DFT results

formula & space group & system & method & remark & result \\
\hline
(0001) trigonal Mg$_3$Ag$_2$Ga$_4$Al$_2$ surface & P$\bar{3}$m1, no. 164 & 12.2-Å-thick slab & BEEF-vdW & doubtful: it includes the strain energy of another functional's geometry & γ$_{surf}$ 0.68 J m⁻² \\
tetragonal RuPt$_2$NiAl$_4$ & I4/mmm, no. 139 & neutral Ru antisite on the Ni site, relative to the pure elements, supercell of 32 atoms & DFT (PBEsol) & - & E$_f$ -0.47 eV \\